Formula; Space group; Case; Functional; Remark; Surface energy [J m⁻²]
KCrO2; P63/mmc; (11-20) surface, 4.6 Å film; r2SCAN+rVV10; "not the ground state; doubtful: it includes the strain energy of another functional's geometry"; 1.5
tetragonal aluminum tin sulfide AlSnS2; I4/mcm, #140; (100) surface plane, film 11.7 angstroms in thickness; hybrid DFT (HSE06); doubtful: it includes the strain energy of another functional's geometry; 0.1
Ti3Zn2Ga; Cmmm; (100) surface, 7.9 Å film; vdW-DF2; doubtful: it includes the strain energy of another functional's geometry; 1.3
tetragonal strontium copper silicide SrCu2Si2; I4/mmm, #139; (100) surface plane, film 6.2 angstroms in thickness; r2SCAN+D3(BJ)-ATM+SOC; doubtful: it includes the strain energy of another functional's geometry; 1.4
trigonal Y2CF2; P-3m1, #164; (11-20) surface plane, film 5.4 angstroms in thickness; PET-MAD-S 1.6+D3(BJ) (machine-learned potential); -; 1.9
hexagonal hafnium osmium arsenide HfOsAs; P-62m, #189; (10-10) surface plane, film 5.6 angstroms in thickness; MACE-MPA-0 (machine-learned potential); -; 1.9
PdNi2Al3; P4/mmm; (110) surface, 8.2 Å film; HISS; doubtful: it includes the strain energy of another functional's geometry; 1.7
tetragonal AgZn2BO4; I-42m, #121; (100) surface plane, film 4.7 angstroms in thickness; DFT (r2SCAN); -; 1.4
tetragonal W-Cr compound WCr2; I4/mmm, #139; (001) surface plane, film 8.8 angstroms in thickness; SCAN+rVV10; doubtful: it includes the strain energy of another functional's geometry; 3.4
orthorhombic Al2GeO5; Cmcm, #63; (001) surface plane, film 9.4 angstroms in thickness; DFT (PBEsol); -; 1.4
cubic nickel nitride Ni8N; Fm-3m, #225; (111) surface plane, film 8.2 angstroms in thickness; optPBE-vdW; doubtful: it includes the strain energy of another functional's geometry; 2.0
tetragonal strontium titanium platinum oxide Sr2TiPtO6; I4/m, #87; (100) surface plane, film 8.2 angstroms in thickness; DFT (PBEsol); -; 1.4